Simulation summary

Within transition-state theory on r²SCAN+rVV10 (no better than guessing on published processes), the initial uptake of tricarbonyl(trimethylenemethane)ruthenium after the inhibitor acetic acid (100 Pa; a full layer wherever it stays) on TiN(111), with a full layer of O in the places of the next N, and H on one O in three versus amorphous SiO2 with 4.1 OH per nm² (precursor at 10 Pa) (remark: this method missed its lab check on sticking probabilities; first steps on ideal surfaces, not a film's selectivity; one patch of a glass that a learned potential made; the reference surface relaxed to a lower form; the slab has a lower form; this approach missed its lab check on selectivity; uptake on SiO2 may be too high; uptake on oxidised TiN is rough) is found to have a decades of uptake selectivity, oxidised TiN over SiO2, at 150 °C of 6.0 and a decades of uptake selectivity, oxidised TiN over SiO2, at 250 °C of 5.0.